Calculated properties

r²SCAN+rVV10 predicts that the reaction AlCl3(g) → AlCl2* + Cl* (dissociative adsorption; AlCl2 goes to the N atom and Cl to the Al atom) at two top atoms that face each other across a trough (bare Al and bare N) on adsorbate-free AlN(10-10) (1.23 nm² surface cell) (remark: charges from the smooth valence density) has a net charge on the reacting N atom from Bader analysis of the transition state of -2.38 e and a net charge on the reacting Cl atom from Bader analysis of the transition state of -0.84 e. r²SCAN+rVV10 predicts that the reaction GaCl(g) + H* → GaHCl* (insertion in a surface bond) at a surface N atom on H/GaN(000-1) (H-covered to 0.75 monolayer, 1.05 nm² periodic surface cell) has a q_B(reacting N, TS) of -1.55 e, a q_B(reacting H, TS) of -0.05 e and a q_B(reacting Ga, TS) of 1.09 e. r²SCAN+rVV10 gives the reaction Ga(CH3)3(g) → Ga(CH3)2* + CH3* (dissociative adsorption; Ga(CH3)2 goes to the N atom and CH3 to the Ga atom) at two bonded surface atoms (bare Ga and bare N) on clean GaN(10-10) surface with one substitutional scandium atom at the nearest like top-layer site not directly bonded to the reacting site (surface cell area 1.32 nm²) a q_B(reacting N, TS) of -1.66 e and a q_B(reacting C, TS) of -0.54 e. r²SCAN+rVV10 predicts that the reaction N-H* + N-Ti(OiPr)3* → (N)2Ti(OiPr)2* + iPrOH (later ligand exchange; following N-H* + Ti(OiPr)4 → N-Ti(OiPr)3* + iPrOH; the grafted Ti is bonded to one NH of the surface) on β-Si3N4(0001) with 6.0 NH2 and 6.0 NH per nm² (1.50 nm² cell) (remark: charges from the smooth valence density) has a net charge on the reacting N atom from Bader analysis of the transition state of -1.77 e, a net charge on the reacting H atom from Bader analysis of the transition state of 0.64 e, a net charge on the reacting Ti atom from Bader analysis of the transition state of 2.18 e and a net charge on the reacting O atom from Bader analysis of the transition state of -1.24 e.